Simulation summary

compound & symmetry & case & functional & remark & result \\
\hline
aqueous conversion of [Ga(C2H8N2)(OH)(H2O)3]²⁺ (octahedral, singlet, ligand bound by 2 amine N) to [Ga(C2H9N2)(OH)2(H2O)2]²⁺ (trigonal bipyramidal, singlet, ligand bound by 1 amine N, protonated at amine N) & - & balanced by liquid water; ligand, in any protonation state: ethylenediamine & PBE0-D3(BJ)/SMD//B3LYP-D4 with no outer waters & not checked against measurements & standard Gibbs energy change (ΔG°, 25 °C) 7.2 kJ/mol \\
coincidence interface of Cu(111) with two sheets of graphene & - & cell matching 12:13, misorientation 16.1°, strain on graphene -1.5%/-1.5% & RPBE+D4 & the same calculation in r2SCAN missed its lab check; an idealized interface & adhesion work 0.70 J/m2 \\
ReF$_{6}$ adsorbed on silanol-terminated α-cristobalite SiO$_{2}$(101), 4.9 single (non-geminal) silanols per nm² & - & 0.61 intact molecules per nm² & r2SCAN+rVV10 & - & adsorbate net charge from Bader analysis -0.03 e; vacuum-level change caused by the adsorbate -0.05 eV; absolute value of the Hirshfeld magnetic moment on the adsorbate 0.98 μ_B \\
β-Si$_{3}$N$_{4}$(0001) slab terminated by 6.0 NH$_{2}$ and 6.0 NH per square nanometer of surface & - & Zr atom (in Cl3Zr; bonded to 3 Cl, and to 4 N of the surface) of the adsorbed product of the step N-H* + ZrCl4 → N-ZrCl3* + HCl, coverage = 0.67/nm2 & HSE06 ΔSCF on r2SCAN+rVV10 geometries & its lab check passed, but had no case like this; its calibration, in a metal, may not carry over; the product may have lower forms; less sure, as electrons probably drifted into a level that the hole pulls down; less sure for a transition metal in a compound & Zr 3d5/2 core-electron binding energy (CEBE) from the adsorbate-free substrate's vacuum level on a scale anchored to one measured line 185.43 eV \\
SiI2 adsorbed on Ni-terminated δ-Ni2Si(100) (axes b < a < c) & - & - & rev-vdW-DF2 & a bond is so stretched that an adsorbate may be little more than its pieces & minimum bond length from adsorbed-species iodine to surface nickel 2.56 Å; minimum bond length from adsorbed-species silicon to surface nickel 2.21 Å; shortest Si(adsorbate)–Si(surface) bond length 2.79 Å; Si–I bond distance in the adsorbate 3.01 Å \\
Si$_{2}$H$_{6}$_ads → SiH$_{3}$SiH$_{2}$_ads + H_ads on silicon-terminated tetragonal MoSi$_{2}$(112) & - & - & harmonic transition-state theory on RPBE//rev-vdW-DF2 & - & log10 of the reverse reaction rate per site in s⁻¹ at unit coverages and 300 °C -1.0; log₁₀ of the surface reaction probability per collision from the gas phase at 300 °C -8.8 \\
In$_{2}$O$_{3}$ (Ia-3) at a substitutional F doping level of 1.9×10²¹/cm³ (4.17% of O positions) & - & regularly spaced neutral dopants, constrained to the pristine r2SCAN cell, no SO coupling & HSE06 on r2SCAN geometries & not checked against measurements & number of delocalised electrons contributed per dopant 1; calculated undoped host band gap 2.587 eV \\
Cl-terminated Ge(100)-(2×1), one Cl per dimer atom & - & etch step (*Ge)GeCl3 + Cl(g) → *Ge• + GeCl4(g) (Cl• breaking the last Ge-Ge back bond; once the site has reacted with 2 Cl2), 1.28 nm² surface cell & rev-vdW-DF2//r2SCAN+rVV10 & r2SCAN+rVV10 missed its lab check on barriers; includes the strain of a crowded layer; semilocal DFT tends to lower or remove radicals' barriers; without the halogen atom's spin-orbit coupling & energy of the transition state relative to the isolated reactants -0.23 eV \\
clean (100)-oriented TiN surface & - & RuO4 adsorbed on a full inhibitor layer of pyridine (bound by pyridine → C5H4N* + ½ H2; 4.5 per nm²), less one molecule per cell,, 1.78 nm² supercell & r2SCAN+rVV10 & its electronic state is in doubt & closest approach of the molecule's O to any surface Ti atom 1.81 Å; z-position of the precursor Ru relative to the top heavy atom of the undisturbed layer -2.1 Å; adsorbate net charge from Bader analysis -2.23 e \\
amorphous indium-gallium oxide (2:1 In:Ga) & - & In atom (bonded to 6 O; 3.98 Å from the defect) at an O vacancy holding one H (charge +1; as H on metal; the missing O was bonded to 1 In and 2 Ga; nearest metals Ga at 2.1 Å, Ga at 2.5 Å, In at 3.1 Å, Ga at 3.2 Å and Ga at 3.6 Å) & DFT-r2SCAN & not checked against measurements; a learned potential made the glass; without the cell's charged background, about 0.2 eV higher per unit of positive charge; with the core hole its sign may differ & initial-state In 1s core-level binding energy shift relative to the In average in the defect-free film -0.01 eV; In 1s binding energy shift in the initial-state approximation, relative to the same atom without the defect 0.04 eV \\
C$_{2}$H$_{4}$ adsorbate on the clean (111) surface of platinum & - & 0.94 intact molecules per nm² & RPBE & - & min. d(C–Pt), adsorbate C to surface Pt 2.12 Å \\
rutile GeO$_{2}$ & #136 & chlorine dopant on an oxygen site (Cl$_{\mathrm{O}}$) & DFT-HSE06 & a further charge may be stable; this method missed its lab check & q$_{max}$ (stable charge states) 1 e; lowest stable charge state q 0.00 e \\
SiH$_{3}$/Mo(111) adsorption system & - & - & RPBE//rev-vdW-DF2 & the same calculation in rev-vdW-DF2 missed its lab check & formation energy referenced to gas-phase SiH$_{4}$ and H$_{2}$ -2.06 eV \\
monoclinic (P21/c) ZrO2 with Ce on 6.25% of the cation sites & - & stress-free, one quasi-random Zr30Ce2O64 cell & DFT-r2SCAN & - & pseudocubic lattice parameter, shortest axis 5.184 Å; intermediate edge length of the pseudocubic cell 5.241 Å; longest pseudocubic axis 5.360 Å \\
aqueous species Cu(C$_{2}$H$_{6}$O$_{7}$P$_{2}$)(H$_{2}$O)⁻ & - & distorted T-shaped, singlet, ligand bound by 2 phosphoryl O, protonated at alcohol O and phosphoryl O ×2; ligand, in any protonation state: 1-hydroxyethane-1,1-diphosphonate & ωB97M-V/SMD//B3LYP-D4 with no outer waters & - & q$_{IAO}$(Cu) 0.73 e; intrinsic atomic orbital charge on the 1-hydroxyethane-1,1-diphosphonate ligand -1.82 e; net IAO charge on the coordinated water molecule 0.09 e; charge of the most positive hydrogen atom in the intrinsic atomic orbital basis 0.440 e \\
Ta monomer on bare AlN(10$\bar{1}$0) & - & - & rev-vdW-DF2 & the same calculation in r2SCAN+rVV10 missed its lab check on barriers; assumes that the spin changes freely along the path & adatom migration barrier for hopping in the most favourable direction 0.820 eV; hopping diffusion barrier along the second easiest direction 3.269 eV \\